Calculated properties

When K2CoH5 in P4/mmm is calculated with r2SCAN shifted to the HSE06 gap, the refractive index at long wavelengths is 1.68, the electronic permittivity is 2.83, the refractive index at 589 nm is 1.72, the birefringence at long wavelengths is 0.046, the birefringence at 589 nm is 0.057 and the Abbe number is 27.

When Cs2Mg3Br8 in C2/m, no. 12 is calculated with r2SCAN + spin-orbit coupling, the valence spin splitting is 0.00 meV, the valence spin splitting coefficient α is 0.00 eV Å, the conduction spin splitting is 0.00 meV and the conduction spin splitting coefficient α is 0.00 eV Å.